DFT results

Compound; Theory; Remark; Result
the reaction CH3O* → HCHO* + H* on Pt(111); harmonic transition-state theory on rev-vdW-DF2; this method missed its lab check on barriers; "log10 kf(200 °C) in s⁻¹ 11.8; log10 kf(300 °C) in s⁻¹ 12.0; log10 kf(400 °C) in s⁻¹ 12.1; log10 of the reverse rate coefficient in s⁻¹ per surface site at 300 °C, for unit coverages of the reacting species 7.9"
step in which adsorbed H2O and adsorbed Br react to give adsorbed HBr and adsorbed OH on Mo(111); harmonic transition-state theory on rev-vdW-DF2; "this method missed its lab check on barriers; the saddle is mainly another motion than the bond's breaking"; "log10 of the site-normalized forward rate constant in s⁻¹ at unit coverages, 200 °C -2.8; log10 of the site-normalized forward rate constant in s⁻¹ at unit coverages, 300 °C -0.3; log10 of the site-normalized forward rate constant in s⁻¹ at unit coverages, 400 °C 1.6; log10 of the reverse rate coefficient in s⁻¹ per surface site at 300 °C, for unit coverages of the reacting species 11.8"
dissociation step *CHCHO → *HCO + *CH on the (10-15) facet of Ru; harmonic transition-state theory on optB88-vdW//rev-vdW-DF2; the same calculation in rev-vdW-DF2 missed its lab check on barriers; "log10 kf(200 °C) in s⁻¹ 5.2; log10 kf(300 °C) in s⁻¹ 6.5; log10 kf(400 °C) in s⁻¹ 7.5; log10 of the reverse rate coefficient in s⁻¹ per surface site at 300 °C, for unit coverages of the reacting species 2.8"
the reaction CH2CCH2* → CH2CCH* + H* on Al/Ir-terminated IrAl(110); harmonic transition-state theory on RPBE//rev-vdW-DF2; -; "log10 kf(200 °C) in s⁻¹ 8.4; log10 kf(300 °C) in s⁻¹ 9.2; log10 kf(400 °C) in s⁻¹ 9.8; log10 of the reverse rate coefficient in s⁻¹ per surface site at 300 °C, for unit coverages of the reacting species 1.5; common logarithm of the reaction probability per molecule striking the surface from the gas at 300 °C -2.0"